First-principles data

LAK on r2SCAN geometries run on amorphous InGaZnO4 with a low mass density of 4.75 g cm⁻³, Zn atom (neighbours O at 1.90 and 1.93 Å; nearest metal Zn at 2.74 Å; 2.34 Å from the defect) with the most spin in its sphere at an O vacancy holding one H (charge 0; as H on metal; the missing O was bonded to 1 In and 3 Zn; nearest metals Zn at 1.8 Å, Zn at 1.9 Å, In at 2.1 Å, Zn at 2.3 Å and Zn at 3.4 Å) (remark: not checked against measurements; a learned potential made the glass; the isotropic part lacks core polarization; this form is never the stable one in HSE06) finished: ⁶⁷Zn isotropic hyperfine parameter A_iso = 365 MHz, principal value of A(⁶⁷Zn) with the smallest magnitude = 352 MHz, ⁶⁷Zn hyperfine coupling Ayy (intermediate-magnitude principal value) = 358 MHz, largest-magnitude ⁶⁷Zn A-tensor principal component = 385 MHz